DFT results

Calculations on the gas-phase reaction Ir(MeCp)(cod) + NH3 → Ir(NH2)(cod) + MeCpH (cod: 1,5-cyclooctadiene) with CCSD(T)//PBE0-D3(BJ) (remark: not checked against measurements; a species has a lower, rearranged form) yield a reaction enthalpy change, ΔH_rxn (298 K) of 229.8 kJ/mol.
Calculations on the gas-phase reaction GaMe2(OiPr) + NH3 → GaMe2(NH2) + iPrOH with ωB97M-V//PBE0-D3(BJ) (remark: not checked against measurements) yield a reaction enthalpy change, ΔH_rxn (298 K) of 22.3 kJ/mol, a reaction free energy at 298 K and 1 bar of 15 kJ/mol, a reaction free energy at 500 K and 1 bar of 7 kJ/mol and a reaction free energy at 700 K and 1 bar of -1 kJ/mol.
Calculations on the protolytic elimination of HCl from BCl3 + HN(CH3)2 to form BCl2N(CH3)2 in the gas phase with ωB97M-V//ωB97X-D3(BJ) yield an enthalpy change from reactants to products at 298 K of -68.0 kJ/mol, a Gibbs free energy change for the reaction at 100 °C and 1 bar of -60.3 kJ/mol, a Gibbs free energy change for the reaction at 200 °C and 1 bar of -58.3 kJ/mol, a Gibbs free energy change for the reaction at 300 °C and 1 bar of -56.3 kJ/mol and a Gibbs free energy change for the reaction at 400 °C and 1 bar of -54.5 kJ/mol.
With ωB97M-V//ωB97X-D3(BJ), we obtain for the formation of W(CH3O)(OH)F4 from WOF4 and CH3OH via gas-phase addition (remark: not checked against measurements) an enthalpy change from reactants to products at 298 K of -53.0 kJ/mol, a Gibbs free energy change for the reaction at 100 °C and 1 bar of 2.3 kJ/mol, a Gibbs free energy change for the reaction at 200 °C and 1 bar of 17.5 kJ/mol, a Gibbs free energy change for the reaction at 300 °C and 1 bar of 32.5 kJ/mol and a Gibbs free energy change for the reaction at 400 °C and 1 bar of 47.3 kJ/mol.
Calculations on the gas-phase reaction ZrBr4 → ZrBr3 + Br with ωB97M-V//PBE0-D3(BJ) (remark: not checked against measurements) yield a molar enthalpy of reaction at 298 K of 391.9 kJ/mol.
With RPBE//PBE0-D3(BJ), we obtain for the gas-phase reaction CHCCHCCHCHO → CHCCHCCH + HCO (remark: not checked against measurements) a molar enthalpy of reaction at 298 K of 266.0 kJ/mol.
Calculations on the gas-phase reaction Co(Me-amd)2 → Co(CH3NC(CH3)N)(Me-amd) + CH3 (Me-amd: N,N'-dimethylacetamidinate) with RPBE//PBE0-D3(BJ) (remark: not checked against measurements; a ground state's spin is unsure) yield a molar enthalpy of reaction at 298 K of 207.5 kJ/mol.
Calculations on the gas-phase reaction SiCl3(NiPr2) → SiHCl3 + iPrN=CMe2 with PBE0-D3(BJ) (remark: not checked against measurements) yield a reaction enthalpy change, ΔH_rxn (298 K) of 143.8 kJ/mol and a ΔS_rxn at 298 K and 1 bar of 196 J/(mol K).
Calculations on the gas-phase reaction AlH(CH3)I → Al(CH3) + HI with ωB97M-V//PBE0-D3(BJ) (remark: this method missed its lab check) yield a molar enthalpy of reaction at 298 K of 253.8 kJ/mol.
With r2SCAN-D4//PBE0-D3(BJ), we obtain for the gas-phase reaction RhF3 → RhF2 + F (remark: not checked against measurements; the program warned about an electronic state) a molar enthalpy of reaction at 298 K of 299.4 kJ/mol.
Calculations on the gas-phase formation of CH3Si(CH3)2SiH3 and HCl from SiCl(CH3)3 and SiH4 by silylation with PW6B95-D3(BJ)//ωB97X-D3(BJ) (remark: not checked against measurements) yield an enthalpy change from reactants to products at 298 K of 117.4 kJ/mol.
Calculations on the gas-phase reaction Pt(PF3)4 → Pt(PF3)3 + PF3 with r2SCAN-D4//PBE0-D3(BJ) (remark: not checked against measurements) yield a molar enthalpy of reaction at 298 K of 128.2 kJ/mol.
With CCSD(T)//PBE0-D3(BJ), we obtain for the gas-phase reaction Ir(EtCp)(chd) + NH3 → Ir(NH2)(chd) + EtCpH (chd: 1,3-cyclohexadiene) (remark: not checked against measurements) a reaction enthalpy change, ΔH_rxn (298 K) of 196.3 kJ/mol.
Calculations on the gas-phase reaction GaH2(OEt) → GaH + EtOH with r2SCAN-D4//PBE0-D3(BJ) (remark: not checked against measurements) yield a reaction enthalpy change, ΔH_rxn (298 K) of 147.7 kJ/mol.
With r2SCAN-D4//PBE0-D3(BJ), we obtain for the gas-phase reaction SbH2(NiPr2) → SbH2(NHiPr) + propene (remark: not checked against measurements) a reaction enthalpy change, ΔH_rxn (298 K) of 60.8 kJ/mol.
With r2SCAN-D4//PBE0-D3(BJ), we obtain for the gas-phase reaction Ti(C5Me5)(OMe)3 → Ti(C5Me5)H(OMe)2 + HCHO (remark: not checked against measurements) a reaction enthalpy change, ΔH_rxn (298 K) of 230.3 kJ/mol.
Calculations on the gas-phase reaction TaCl4(OMe) → TaHCl4 + HCHO with ωB97M-V//PBE0-D3(BJ) (remark: not checked against measurements) yield a reaction enthalpy change, ΔH_rxn (298 K) of 235.5 kJ/mol, a reaction free energy at 298 K and 1 bar of 190 kJ/mol, a reaction free energy at 500 K and 1 bar of 157 kJ/mol and a reaction free energy at 700 K and 1 bar of 124 kJ/mol.
With r2SCAN-D4//PBE0-D3(BJ), we obtain for the gas-phase reaction Ti(NEt2)4 + H2O → Ti(NEt2)3(OH) + HNEt2 (remark: not checked against measurements) a reaction enthalpy change, ΔH_rxn (298 K) of -69.6 kJ/mol.
With r2SCAN-D4//PBE0-D3(BJ), we obtain for the gas-phase reaction Sc(acac)3 → Sc(CH3C(O)CHCO)(acac)2 + CH3 (acac: acetylacetonate) (remark: not checked against measurements) a molar enthalpy of reaction at 298 K of 354.3 kJ/mol.
With ωB97M(2)//PBE0-D3(BJ), we obtain for the gas-phase reaction CoCl2(tmeda) + HF → CoFCl(tmeda) + HCl (tmeda: tetramethylethylenediamine) (remark: not checked against measurements) a reaction enthalpy change, ΔH_rxn (298 K) of 51.4 kJ/mol.
With ωB97M(2)//PBE0-D3(BJ), we obtain for the gas-phase reaction As(OtBu)3 + H2O → As(OH)(OtBu)2 + tBuOH (remark: not checked against measurements) a reaction enthalpy change, ΔH_rxn (298 K) of 0.0 kJ/mol.
Calculations on the gas-phase protolysis ZnCl2 + HCOOH → Zn(HCOO)Cl + HCl with PW6B95-D3(BJ)//ωB97X-D3(BJ) yield an enthalpy change from reactants to products at 298 K of 27.0 kJ/mol.
With CCSD(T)//ωB97X-D3(BJ), we obtain for the gas-phase ligand exchange SiCl4 + SiH2Cl2 → SiHCl3 + SiHCl3 (remark: not checked against measurements) an enthalpy change from reactants to products at 298 K of -7.2 kJ/mol.
Calculations on the gas-phase reaction Ru(CO)4 → Ru(CO)3 + CO with RPBE//PBE0-D3(BJ) (remark: not checked against measurements) yield a molar enthalpy of reaction at 298 K of 153.3 kJ/mol.